Calculated properties

Within G0W0@ωB97X-D3(BJ)//ωB97X-D3(BJ), gaseous OsO2 (name: osmium dioxide) (remark: not checked against measurements) is found to have an EB of occupied level 13 (numbered from the HOMO, degenerate levels grouped) of 15.7 eV, an EB of occupied level 14 (numbered from the HOMO, degenerate levels grouped) of 16.3 eV, an EB of occupied level 15 (numbered from the HOMO, degenerate levels grouped) of 29.1 eV and an EB of occupied level 16 (numbered from the HOMO, degenerate levels grouped) of 30.3 eV.
Within G0W0@ωB97X-D3(BJ)//ωB97X-D3(BJ), gaseous IrBr(CO)3 (name: bromotricarbonyliridium) (remark: not checked against measurements) is found to have an EB of occupied level 13 (numbered from the HOMO, degenerate levels grouped) of 19.7 eV, an EB of occupied level 14 (numbered from the HOMO, degenerate levels grouped) of 20.0 eV, an EB of occupied level 15 (numbered from the HOMO, degenerate levels grouped) of 20.6 eV, an EB of occupied level 16 (numbered from the HOMO, degenerate levels grouped) of 23.1 eV, an EB of occupied level 17 (numbered from the HOMO, degenerate levels grouped) of 35.3 eV and an EB of occupied level 18 (numbered from the HOMO, degenerate levels grouped) of 36.2 eV.
Within G0W0@ωB97X-D3(BJ)//ωB97X-D3(BJ), gaseous S(NHMe)(NEtMe) (name: (ethylmethylamido)(methylamido)sulfur) is found to have an EB of occupied level 13 (numbered from the HOMO, degenerate levels grouped) of 19.1 eV.
Within G0W0@ωB97X-D3(BJ)//ωB97X-D3(BJ), gaseous MoCp(allyl)(CO) (name: (allyl)(carbonyl)(cyclopentadienyl)molybdenum) (remark: not checked against measurements; a ground state's spin is unsure) is found to have an EB of occupied level 13 (numbered from the HOMO, degenerate levels grouped) of 15.8 eV, an EB of occupied level 14 (numbered from the HOMO, degenerate levels grouped) of 17.7 eV, an EB of occupied level 15 (numbered from the HOMO, degenerate levels grouped) of 17.8 eV, an EB of occupied level 16 (numbered from the HOMO, degenerate levels grouped) of 18.2 eV, an EB of occupied level 17 (numbered from the HOMO, degenerate levels grouped) of 21.1 eV and an EB of occupied level 18 (numbered from the HOMO, degenerate levels grouped) of 22.8 eV.
gaseous Zr(OMe)4(CO) (name: carbonyltetramethoxozirconium) was studied in G0W0@ωB97X-D3(BJ)//ωB97X-D3(BJ) (remark: not checked against measurements), where its EB of occupied level 13 (numbered from the HOMO, degenerate levels grouped) equals 19.9 eV, its EB of occupied level 14 (numbered from the HOMO, degenerate levels grouped) equals 21.6 eV, its EB of occupied level 15 (numbered from the HOMO, degenerate levels grouped) equals 29.6 eV, its EB of occupied level 16 (numbered from the HOMO, degenerate levels grouped) equals 35.9 eV and its EB of occupied level 17 (numbered from the HOMO, degenerate levels grouped) equals 37.0 eV.
Within G0W0@ωB97X-D3(BJ)//ωB97X-D3(BJ), gaseous FeCpCl (name: chloro(cyclopentadienyl)iron) (remark: not checked against measurements) is found to have an EB of occupied level 13 (numbered from the HOMO, degenerate levels grouped) of 14.1 eV, an EB of occupied level 14 (numbered from the HOMO, degenerate levels grouped) of 14.4 eV, an EB of occupied level 15 (numbered from the HOMO, degenerate levels grouped) of 14.4 eV, an EB of occupied level 16 (numbered from the HOMO, degenerate levels grouped) of 14.5 eV, an EB of occupied level 17 (numbered from the HOMO, degenerate levels grouped) of 18.1 eV and an EB of occupied level 18 (numbered from the HOMO, degenerate levels grouped) of 18.2 eV.
gaseous SeF5 (name: selenium pentafluoride) was studied in G0W0@ωB97X-D3(BJ)//ωB97X-D3(BJ) (remark: not checked against measurements), where its EB of occupied level 13 (numbered from the HOMO, degenerate levels grouped) equals 38.1 eV, its EB of occupied level 14 (numbered from the HOMO, degenerate levels grouped) equals 38.5 eV and its EB of occupied level 15 (numbered from the HOMO, degenerate levels grouped) equals 40.5 eV.
Within G0W0@ωB97X-D3(BJ)//ωB97X-D3(BJ), gaseous ZrCl4(PMe3) (name: tetrachloro(trimethylphosphine)zirconium) (remark: not checked against measurements) is found to have an EB of occupied level 13 (numbered from the HOMO, degenerate levels grouped) of 16.1 eV, an EB of occupied level 14 (numbered from the HOMO, degenerate levels grouped) of 18.6 eV, an EB of occupied level 15 (numbered from the HOMO, degenerate levels grouped) of 23.3 eV, an EB of occupied level 16 (numbered from the HOMO, degenerate levels grouped) of 24.0 eV, an EB of occupied level 17 (numbered from the HOMO, degenerate levels grouped) of 24.6 eV and an EB of occupied level 18 (numbered from the HOMO, degenerate levels grouped) of 24.9 eV.
gaseous NiCpH (name: (cyclopentadienyl)hydridonickel) was studied in G0W0@ωB97X-D3(BJ)//ωB97X-D3(BJ) (remark: not checked against measurements), where its EB of occupied level 13 (numbered from the HOMO, degenerate levels grouped) equals 13.5 eV, its EB of occupied level 14 (numbered from the HOMO, degenerate levels grouped) equals 13.5 eV, its EB of occupied level 15 (numbered from the HOMO, degenerate levels grouped) equals 13.6 eV, its EB of occupied level 16 (numbered from the HOMO, degenerate levels grouped) equals 14.1 eV, its EB of occupied level 17 (numbered from the HOMO, degenerate levels grouped) equals 14.1 eV and its EB of occupied level 18 (numbered from the HOMO, degenerate levels grouped) equals 14.1 eV.
Within G0W0@ωB97X-D3(BJ)//ωB97X-D3(BJ), gaseous CrO(OH) (name: hydroxooxochromium) (remark: not checked against measurements) is found to have an EB of occupied level 13 (numbered from the HOMO, degenerate levels grouped) of 28.1 eV and an EB of occupied level 14 (numbered from the HOMO, degenerate levels grouped) of 30.6 eV.
gaseous AsEt (name: ethylarsenic) was studied in G0W0@ωB97X-D3(BJ)//ωB97X-D3(BJ) (remark: not checked against measurements), where its EB of occupied level 13 (numbered from the HOMO, degenerate levels grouped) equals 24.5 eV.
gaseous Ge(NH2)(dmamp) (name: amido(1-dimethylamino-2-methyl-2-propoxo)germanium) was studied in G0W0@ωB97X-D3(BJ)//ωB97X-D3(BJ), where its EB of occupied level 13 (numbered from the HOMO, degenerate levels grouped) equals 15.1 eV, its EB of occupied level 14 (numbered from the HOMO, degenerate levels grouped) equals 15.6 eV, its EB of occupied level 15 (numbered from the HOMO, degenerate levels grouped) equals 15.6 eV, its EB of occupied level 16 (numbered from the HOMO, degenerate levels grouped) equals 16.6 eV, its EB of occupied level 17 (numbered from the HOMO, degenerate levels grouped) equals 17.3 eV and its EB of occupied level 18 (numbered from the HOMO, degenerate levels grouped) equals 18.3 eV.